DFT results

| formula | symmetry | method | enthalpy of formation [eV atom⁻¹] |
|---|---|---|---|
| B1 Y1 | Pnma | DFT-r2SCAN | -0.4 |